DFT results

SiO₂ on polar-face Al₀.₂₅Ga₀.₇₅N, model's 26 Si atoms bonded to four O in the amorphous SiO2 in a stack
functional: PBEsol on HSE06 geometries
remark: atoms' shifts narrowly missed their lab check; one small model of the interface; the frozen core made Si's shifts 12% too large in test molecules
mean initial-state Si 2p binding energy shift relative to the average in the amorphous SiO₂ interior: -0.08 eV
minimum initial-state Si 2p core-level shift relative to the mean line inside the amorphous SiO₂: -1.06 eV
highest initial-state contribution to the silicon 2p binding-energy shift relative to the mean line inside the a-SiO₂: 0.45 eV

MIM capacitor with TiN(001) electrodes, amorphous HfO₂ and amorphous SiO₂ dielectrics and 1.7 added O per nm², model's 24 Si atoms bonded to four O in the amorphous SiO2 in a stack
functional: PBEsol on r²SCAN geometries
remark: atoms' shifts narrowly missed their lab check; one small model of the interface; the shift's zero is unsure by a few tenths of an eV; the frozen core made Si's shifts 12% too large in test molecules
mean Si 2p initial-state CLS with respect to the average line position 3–5.5 Å from the metal in a-SiO₂: 0.43 eV
Si 2p ΔBE (initial state, min) vs. the a-SiO₂ average at 3–5.5 Å from the metal: -0.52 eV
max. initial-state Si 2p BE shift vs. the mean BE in a-SiO₂, 3–5.5 Å from the metal: 1.14 eV

Al₂O₃ on (001)-oriented Si, model's 2 Si atoms bonded to three Si and one O in the Si in a stack
functional: PBEsol on HSE06 geometries
remark: atoms' shifts narrowly missed their lab check; one small model of the interface; the frozen core made Si's shifts 12% too large in test molecules
average initial-state Si 2p core-level binding energy shift with respect to the mean line position within the silicon: 0.47 eV
minimum Si 2p binding-energy shift in the initial-state approximation, referenced to the mean line inside the silicon: 0.41 eV
maximum initial-state contribution to the Si 2p binding-energy shift relative to the average line in the Si interior: 0.53 eV

Si₂N₂O on (001)-oriented Si, model's 3 Si atoms bonded to three Si and one N in the Si in a stack
functional: PBEsol on HSE06 geometries
remark: atoms' shifts narrowly missed their lab check; one small model of the interface; the frozen core made Si's shifts 12% too large in test molecules
average initial-state Si 2p core-level binding energy shift with respect to the mean line position within the silicon: 0.18 eV
minimum Si 2p binding-energy shift in the initial-state approximation, referenced to the mean line inside the silicon: -0.02 eV
maximum initial-state contribution to the Si 2p binding-energy shift relative to the average line in the Si interior: 0.52 eV

SiO2 on 4H-SiC(1-100), model's 14 Si atoms bonded to three C and one O in the 4H-SiC in a stack
functional: PBEsol on HSE06 geometries
remark: atoms' shifts narrowly missed their lab check; one small model of the interface; the frozen core made Si's shifts 12% too large in test molecules
mean initial-state Si 2p binding-energy shift (relative to the mean line inside the 4H-SiC): 0.25 eV
lowest initial-state Si 2p binding-energy shift (relative to the mean line inside the 4H-SiC): -0.02 eV
highest initial-state Si 2p binding-energy shift (relative to the mean line inside the 4H-SiC): 0.54 eV

Si₃N₄ on (111)-oriented Si, model's 96 Si atoms bonded to four Si in the Si in a stack
functional: PBEsol on HSE06 geometries
remark: atoms' shifts narrowly missed their lab check; one small model of the interface; the frozen core made Si's shifts 12% too large in test molecules
average initial-state Si 2p core-level binding energy shift with respect to the mean line position within the silicon: -0.05 eV
minimum Si 2p binding-energy shift in the initial-state approximation, referenced to the mean line inside the silicon: -0.56 eV
maximum initial-state contribution to the Si 2p binding-energy shift relative to the average line in the Si interior: 0.32 eV

SiO₂ film on a relaxed Si₀.₅Ge₀.₅(001) substrate, model's 4 Si atoms bonded to two O, one Ge and one Si in the Si0.5Ge0.5 in a stack
functional: PBEsol on HSE06 geometries
remark: atoms' shifts narrowly missed their lab check; one small model of the interface; the alloy is an ordered stand-in; the frozen core made Si's shifts 12% too large in test molecules
mean initial-state Si 2p BE shift vs. the mean line inside the Si₀.₅Ge₀.₅: 0.73 eV
initial-state Si 2p XPS shift (minimum, referenced to the average peak position inside the Si₀.₅Ge₀.₅): 0.55 eV
maximum Si 2p BE shift in the initial-state approximation, referenced to the mean BE inside the Si₀.₅Ge₀.₅: 1.10 eV